1. monoclinic CdZnSSe (No. 8), (001) biaxial strain, ε = -1%: DFT (r2SCAN) a 14.97 Å, unit-cell edge length b 4.008 Å, c-axis lattice parameter 7.124 Å, crystal density 5.045 g/cm3, nearest-neighbor distance averaged over all atoms 2.417 Å, minimum first-shell distance around S 2.318 Å